DD-r2SCAN run on diamond cubic Si (Fd-3m), Zn on Si's site next to interstitial Cr, net spin 3 μB at charge +1 and 4 μB at charge 0 (remark: from an extrapolated curve; such barriers missed their lab check, and real ones can be far lower) finished: electron capture barrier Eb (classical, CCD, initial charge state q = +1) = 1.19 eV
HSE06 run on β-gallium(III) oxide (No. 12), S atom occupying an O lattice site (S_O), O site with Ga coordination number 3 and average bond distance 1.91 Å, supercell moment 0 μB for charge +4, 1 μB for charge +3, metastable atomic arrangement for charge +4 (remark: it has rearranged away from the named sites; the same atoms are lower as another defect; a lower electronic state was found; one charge is never the lowest (negative U); one vibration describes it poorly; from an extrapolated curve; such barriers missed their lab check, and real ones can be far lower) finished: electron capture barrier Eb (classical, CCD, initial charge state q = +4) = 0.01 eV, electron capture barrier from Marcus theory (initial charge state +4) = 0.02 eV
HISS run on monoclinic hafnia, complex of a Sr atom occupying a Hf lattice site and a Li interstitial defect (Sr_Hf–Liᵢ), net magnetization 0 μB (q = +1), 1 μB (q = 0) (remark: one charge is never the lowest (negative U); the carrier changes its orbital on the way; one vibration describes it poorly; from an extrapolated curve; such barriers missed their lab check, and real ones can be far lower) finished: electron capture barrier Eb (classical, CCD, initial charge state q = +1) = 0.01 eV, electron capture barrier from Marcus theory (initial charge state +1) = 0.03 eV
r2SCAN run on monoclinic zirconium dioxide (No. 14), Tc atom occupying a Zr lattice site (Tc_Zr), net magnetization 1 μB (q = +2), 2 μB (q = +1) (remark: such barriers missed their lab check, and real ones can be far lower) finished: electron capture barrier Eb (classical, CCD, initial charge state q = +2) = 1.81 eV, electron capture barrier from Marcus theory (initial charge state +2) = 2.02 eV
r2SCAN run on 4H-silicon carbide, complex of a Mg atom occupying a Si lattice site and a Mg atom occupying a Si lattice site (Mg_Si–Mg_Si), one Si(h) and one Si(k) site, total magnetic moment 2 μB in charge state 0 and 3 μB in charge state -1, metastable configuration for charge -1 (remark: the spin is unsure; may be a broken-symmetry spin state; from an extrapolated curve; such barriers missed their lab check, and real ones can be far lower) finished: classical hole capture barrier at charge -1 from the configuration coordinate diagram = 0.09 eV
r2SCAN run on beta-Si3N4 (P63/m), Al on Si's site next to Si on N's site, on the N site with 3 Si neighbours at a mean 1.74 Å, net spin 1 μB at charge -1 and 0 μB at charge -2 (remark: one charge is never the lowest (negative U); the pair isn't bound at some charges; such barriers missed their lab check, and real ones can be far lower) finished: electron capture barrier Eb (classical, CCD, initial charge state q = -1) = 0.45 eV, electron capture barrier from Marcus theory (initial charge state -1) = 0.32 eV, non-radiative hole-capture barrier by Marcus theory, starting from charge state -2 = 0.88 eV
HISS run on rutile titania, Ni atom occupying a Ti lattice site (Ni_Ti), net magnetization 1 μB (q = -1), 2 μB (q = -2) (remark: depends on the cell's size; such barriers missed their lab check, and real ones can be far lower) finished: electron capture barrier Eb (classical, CCD, initial charge state q = -1) = 0.51 eV, electron capture barrier from Marcus theory (initial charge state -1) = 0.62 eV
HISS run on sapphire (aluminum oxide), Be atom occupying an Al lattice site (Be_Al), net magnetization 3 μB (q = +2), 2 μB (q = +1) (remark: the spin is unsure; the carrier changes its orbital on the way; such barriers missed their lab check, and real ones can be far lower) finished: classical hole capture barrier at charge +1 from the configuration coordinate diagram = 0.07 eV, non-radiative hole-capture barrier by Marcus theory, starting from charge state +1 = 0.06 eV